First-principles data

## KAg2NbSe4 (space group I-42m)
r²SCAN+rVV10 results
E_f: -0.68 eV/atom

## Na3MnRhO3F2 (space group P3m1)
r²SCAN+U results
E_f: -2.12 eV/atom

## CuCrHfSe4 (space group Imma)
r2SCAN meta-GGA results
E_f: -1.02 eV/atom

## Ba2IBrF2 (space group P4mm)
r2SCAN meta-GGA results
E_f: -3.31 eV/atom